Formula & Symmetry & Theory & Remark & Result \\
\hline
NiNdSi$_{3}$ & No. 107 & PBEsol+U & - & average volume per atom 16 Å^3/atom \\
Sr2CaTe3 & P-3m1 & G0W0+BSE & - & refractive index at 589 nm including excitonic effects 2.621 \\
PtPdSr$_{2}$Ge$_{6}$ & No. 38 & optB88-vdW & - & calculated band-gap energy 0.0 eV \\
Cd4BeS5 & I-4m2 & hybrid DFT (HSE06) & - & enthalpy of formation -0.8 eV atom⁻¹ \\
CsAgSiC & Ama2 & DFT (PBEsol) & - & maximum phonon frequency at Γ (simulation cell) 1206 cm-1 \\
HfZrTi2N4 & Pmmm & DFT (PBEsol) & without LO-TO splitting & highest Γ-point phonon frequency 625 cm-1 \\
Fe4Pt5 & I4/mmm & DFT (r2SCAN) & doubtful: the cell is unstable against strain in DFT & stiffness matrix element C11 202.3 GPa; stiffness matrix element C12 266.8 GPa; stiffness matrix element C13 180.5 GPa; stiffness matrix element C33 254.9 GPa; stiffness matrix element C44 -570.5 GPa \\
RhLi$_{2}$O$_{2}$F & No. 164 & DFT (PBEsol) & - & enthalpy of formation -1.8 eV atom⁻¹ \\